interstitial N in a stack of monoclinic HfO2(010) between Mo(110) electrodes with 5.6 more O per nm², interface #1, 1.2 Å from the electrode's outermost atomic layer, 9.4×10¹³/cm² by DFT (PBEsol) (remark: one site in one model; includes another atom's leaving its site) -> Bader charge transfer from defect to electrode, in electrons gained by the electrode -1.21, charge state of the N atom by Bader charge partitioning -1.41 e
pristine Ir(111), Cl atom (in Cl3MoO; bonded to Mo, and to Ir of the surface; Cl-Mo 2.38 Å, Cl-surface Ir 2.42 Å) of reacted MoOCl4 (split into Cl3MoO (on Ir) and Cl (on Ir)), coverage = 0.98/nm2 by r2SCAN ΔSCF on r2SCAN+rVV10 geometries (remark: its lab check passed, but had no case like this; other products may be lower) -> Cl 2p3/2 core-level binding energy relative to EF (calibrated against one experimental peak) 198.60 eV